Calculated properties

* AgCu5 (R32): LDA density of states within about 0.2 eV of the Fermi energy 0.329 states/eV per atom